First-principles data

SiH4 adsorbed on bare Ir(111), coverage 0.98 per nm², reacted: split into SiH (on Ir) and 3 × H (on Ir), 3 Si-H bonds opened by r²SCAN+rVV10 => shortest bond from adsorbate Si to surface Ir 2.28 Å, shortest bond from adsorbate H to surface Ir 1.60 Å